First-principles data

Formula	Symmetry	Case	Method	Remark	Result
trigonal Al2 Hf2 Ni3 Pd1	No. 156	neutral antisite Ni on the Al sublattice (Ni(Al)) (next to 6 Ni), supercell size: 32 atoms	r²SCAN+rVV10	-	D(E) averaged from about 0.4 eV below to about 0.4 eV above E_F 0.547 states/eV per atom
triclinic O6 Pb1 Sr1 Ti2	No. 2	neutral vacancy on the Ti sublattice (V(Ti)) (site 1 of 2), supercell size: 40 atoms	N12	doubtful: the moment doesn't fit the electron count, so bands are partly filled on this k-mesh	net spin magnetization integrated over the cell 1.003 μB; maximum local spin moment 0.741 μB
monoclinic ordered GaTe0.5S0.5	No. 12	-	GLLB-SC	-	harmonic average of the effective mass of holes over crystal directions 0.379 m₀
monoclinic Mg5 O6 V1	No. 12	-	LDA+U+SOC	-	maximum local spin moment 2.637 μB; maximum on-site orbital magnetic moment (absolute value) 0.029 μB
orthorhombic Cu2 Ge1 S3	No. 44	Sn incorporated on the S sublattice (Sn(S)) (next to 2 Cu and 2 Ge), 1 of 15 replaced	r2SCAN	-	a 3.795 Å; b 11.10 Å; unit-cell parameter c 5.350 Å; average distance from the dopant site to its 4 nearest neighbors 2.621 Å; ΔV/V (per-atom volumes) 2.611 %
Mn3Co	-	(0001) film, about 8 Å thick	r2SCAN	-	work function Φ 5.06 eV
orthorhombic Ga2 O8 Sb1 Ta1	No. 65	Sn incorporated on the Ga sublattice (Sn(Ga)), 1 of 8 replaced	r2SCAN	-	a 6.467 Å; b 6.619 Å; unit-cell parameter c 6.170 Å; average distance from the dopant site to its 6 nearest neighbors 2.050 Å; ΔV/V (per-atom volumes) 1.711 %
hexagonal Fe5 Ge3	No. 193	Co incorporated on the Fe sublattice (Co(Fe)) (8-fold site), 1 of 20 replaced	r²SCAN+rVV10	doubtful: it includes the strain energy of another functional's geometry	ΔE_sub -0.09 eV